First-principles data

(110)-oriented XA-type Mn2CoGa surface, 4.0 Å thick | N12 | work function 4.0 eV
Rh2MoO6 in P42/mnm, (001) surface, 18.0 Å film | LDA | work function 4.6 eV
(110)-oriented monoclinic CuIn3 surface in No. 11, 10.6 Å thick | r²SCAN | work function 4.0 eV
LaBiTe in Pnma, (100) surface, 4.0 Å film | r²SCAN+SOC | work function 4.1 eV